Computed values

Compound; Symmetry; Case; Theory; Isomer shift against CaSnO3 or SnO2 (Sn) [mm/s]; Quadrupole splitting (Sn) [mm/s]; Field gradient Vzz (Sn) [×10²¹ V/m²]; Field gradient's asymmetry (Sn)
In7SnBi5; #8; Mössbauer hyperfine parameters of 119Sn; r2SCAN+rVV10; 2.74; 0.13; -1.48; 0.51
SnTeSe; #62; Mössbauer hyperfine parameters of 119Sn; r2SCAN+rVV10; 2.77; -0.69; 7.57; 0.79
LiInSnO4; Imma; 119Sn Mössbauer spectrum; r2SCAN meta-GGA; 0.28; 0.61; -6.46; 0.97
SnSb; #107; Mössbauer hyperfine parameters of 119Sn; r2SCAN+rVV10; 2.46; 0.32; -3.87; 0.00